DFT results

Within r2SCAN, an O atom (neighbours Ga at 1.85 Å (which has 4 O), Zn at 1.87 Å (3 O), Ga at 2.13 Å (5 O), In at 2.28 Å (6 O)) in a-InGaZnO4 (low density, 5.53 g/cc) (pristine, quenched model 3) (remark: not checked against measurements; a learned potential made the glass) is found to have an O 1s binding energy shift without final-state effects, relative to the O average in the defect-free film of 0.17 eV.